PBEsol run on Zn_2 cluster on Ru(0001) with a 1/4 ML (2×2) O overlayer in hcp hollow sites, lowest-lying isomer found, unreacted with the support (remark: the same calculation in r2SCAN+rVV10 missed its lab check) finished: binding energy per atom relative to isolated adatoms (positive = bound) = 0.15 eV, binding energy of one atom to the rest of the adsorbed cluster, relative to an isolated adatom (positive if bound) = 0.29 eV, energy per atom above the bulk-metal reference = 0.01 eV, energy released per atom on forming the adsorbed cluster from free gas-phase atoms (positive if exothermic) = 1.57 eV
r²SCAN+rVV10//rev-vdW-DF2 run on dissociation of adsorbed CH3CH2I into adsorbed CH3CHI and H on the Ir(111) surface precovered with 1.9 MeCp ligands per nm², cell cross-section 1.61 nm^2 (remark: not checked against measurements) finished: energy of reaction with all species adsorbed separately = -0.33 eV
r²SCAN+rVV10 run on otherwise hydrogen-terminated Si(110) surface, band of the Ge-H stretch of GeH bonded to Ge and two Si (one mode per cell) at the reacting site before the step Br* + H* → HBr(g) (at two bonded surface atoms (Ge-Br and Ge-H)), supercell cross-section 1.3 nm² finished: wave number (harmonic) = 2075 cm-1, 0→1 transition wavenumber (Morse oscillator estimate) = 1995 cm-1, harmonic wavenumber after deuteration (H → D) = 1477 cm-1
DLPNO-CCSD(T)/CBS//B3LYP-D4 plus ωB97M-V/SMD solvation run on Si–N bond-breaking reaction between H2F3⁻ and a cluster mimicking silicon nitride (Si(NH2)2(OH)-NH2) under aqueous conditions, 1 M etchant, 3 more waters treated explicitly, associative channel (remark: this method missed its lab check; the change with temperature is unreliable; ωB97M-V's Si-N barriers are far below those from measured etch rates) finished: log10 k (Eyring, per bond, k in s⁻¹, 80 °C, 1 M etchant) = 9.0
transition-state theory on r²SCAN+rVV10 with PBEsol's prefactor run on single Pd adatom at a close-packed step of Nb(110) (remark: this method missed its lab check on barriers; the program warned about an electronic state; the slab's magnetism may be an artefact) finished: terrace diffusion hop rate per path at 25 °C = 36000 s⁻¹, terrace diffusion hop rate per path at 100 °C = 1.2e+06 s⁻¹, terrace diffusion hop rate per path at 250 °C = 6.9e+07 s⁻¹, terrace diffusion hop rate per path at 400 °C = 6.4e+08 s⁻¹
r²SCAN-D4/SMD//B3LYP-D4 run on In-N bond breaking by H2O in the water-solvated In(OH)2(H2O)-NHIn(OH)2(H2O) cluster model of InN, microsolvated by 3 additional waters, hydrolysis in pure water (remark: this method missed its lab check; the metal has fewer neighbors than in many solids, so may react far more easily than its film; the metal may hold too few waters; ωB97M-V's barriers on metals are below measured ones; forms with a further bridge, which can be much lower, were left out) finished: ΔG‡(25 °C, largest rise from reactants or any earlier minimum) = 50.9 kJ mol⁻¹, per-bond log10 TST rate (rate in s⁻¹) in water alone at T = 25 °C = 3.9
transition-state theory on r²SCAN+rVV10 run on α-cristobalite SiO2(101) surface with 4.9 single silanol groups/nm², reaction Sn-O-H* + TiCl4 → Sn-O-TiCl3* + HCl (next cycle's ligand exchange; following O-H* + SnCl4 → O-SnCl3* + HCl and then O-SnCl3* + H2O → O-SnCl2(OH)* + HCl and then O-SnCl2(OH)* + H2O → O-SnCl(OH)2* + HCl and then O-SnCl(OH)2* + H2O → O-Sn(OH)3* + HCl; the grafted Sn is bonded to one O and one OH of the surface), slab area 1.63 nm² per cell (remark: this method missed its lab check on barriers; a lower path may exist; the products lie above the transition state; the starting surface has a lower form) finished: log10 of the reaction rate per free site (s⁻¹) from the gas phase at 1 Torr and 400 °C = 4.3, lg(k/s⁻¹) for passage over the barrier from the adsorbed state at 100 °C = 4.7, lg(k/s⁻¹) for passage over the barrier from the adsorbed state at 200 °C = 6.4, lg(k/s⁻¹) for passage over the barrier from the adsorbed state at 300 °C = 7.6, lg(k/s⁻¹) for passage over the barrier from the adsorbed state at 400 °C = 8.3
r²SCAN+rVV10 run on Fe3 adsorbed on clean wurtzite ZnO(10-10) (remark: this method missed its lab check; reactions weren't searched for, so a lower one may exist) finished: energy of the surface-bond-breaking configuration relative to the lowest-energy intact configuration = -0.52 eV
harmonic transition-state theory on r²SCAN+rVV10//rev-vdW-DF2 run on reaction Ni(CH2CHCH2)2* → Ni(CH2CHCH2)* + CH2CHCH2* on Ni-terminated δ-Ni2Si(100) (axes b < a < c) precovered with 5.7 Cl per nm², cell cross-section 1.05 nm^2 (remark: the same calculation in rev-vdW-DF2 missed its lab check on clean surfaces' barriers; the saddle has no imaginary mode on a rigid slab; close to its periodic image, so may depend on the cell's size; may be too fast, as any rise to the separated fragments isn't counted) finished: log10 of the forward rate coefficient in s⁻¹ at 200 °C = 7.4, log10 of the forward rate coefficient in s⁻¹ at 300 °C = 8.3, log10 of the forward rate coefficient in s⁻¹ at 400 °C = 9.0, log10 of the reactive sticking probability at 300 °C, assuming no blocking by the layer = 0.0
optB88-vdW//rev-vdW-DF2 run on the reaction Ti(N(CH3)2)3(Cp)* → Ti(CH3NCH2)(N(CH3)2)2(Cp)* + H* on Si-terminated C49-TiSi2(021) (axes a < c < b) (remark: the same calculation in rev-vdW-DF2 missed its lab check) finished: forward activation barrier from the adsorbed reactant = 0.89 eV, Ea,app (from the gas-phase reactant) = -0.45 eV
TASK on r²SCAN geometries run on Zn2SnO4 (P4122) with Sb on 12.5% of the Sn sites (1.5×10²¹ cm⁻³), periodic array of neutral dopants, at the undoped r2SCAN lattice, no spin-orbit coupling (remark: not checked against measurements) finished: n/ND = 1
r²SCAN+rVV10 run on clean GaN(10-10) surface, neutral Sb atom on N's site, periodic surface cell, 1.32 nm² finished: Bader charge of the Sb atom in the top atomic layer = -0.39 e, net Bader charge on the Sb atom, fourth atomic layer = -0.67 e, Sb Bader charge, sixth atomic layer = -0.69 e
transition-state theory with Eckart tunneling on ωB97M-V//ωB97X-D3(BJ) (ωB97X-V for some structures) run on the gas-phase abstraction RuCl2(CO)3 + CH3 → RuCl(CO)3 + CH3Cl (remark: not checked against measurements) finished: high-pressure-limit log₁₀(reaction efficiency per collision) at 100 °C = -6.3, high-pressure-limit log₁₀(reaction efficiency per collision) at 200 °C = -5.9, high-pressure-limit log₁₀(reaction efficiency per collision) at 300 °C = -5.6, high-pressure-limit log₁₀(reaction efficiency per collision) at 400 °C = -5.4
r²SCAN molecular dynamics run on clean Mo(110) surface after addition of 1.2 H/nm², recoil ejection of Mo from the surface, outward normal kick of 7.981 eV, Mo site with 10 Mo-Mo and 1 Mo-H bonds to the surface, 1.11 Å down from the uppermost atom, 0.84 nm² surface cell at 0 K, one trajectory finished: potential energy change at 13.99 fs = 0.94 eV, potential energy change at 27.19 fs = 2.09 eV, potential energy change at 42.59 fs = 3.21 eV, potential energy change at 60.19 fs = 4.32 eV, potential energy change at 79.99 fs = 5.37 eV, potential energy change at 106.39 fs = 6.32 eV
r2SCAN run on Ar solute at the Σ13 (320)/[001] symmetrical tilt grain boundary of fcc Cu, solute swapped for a Cu atom 1.1 Å from the plane of the boundary, one per 0.69 nm² of boundary area (remark: this method missed its lab check) finished: dopant or impurity segregation energy, bulk Cu substitutional site as zero (negative if trapped) = -1.37 eV
ωB97X-D3(BJ) run on gaseous LaCp2H⁺, doublet, rearranged, cation of: bis(cyclopentadienyl)hydridolanthanum finished: La-C distance (min.) = 2.601 Å, La-H distance (min.) = 2.663 Å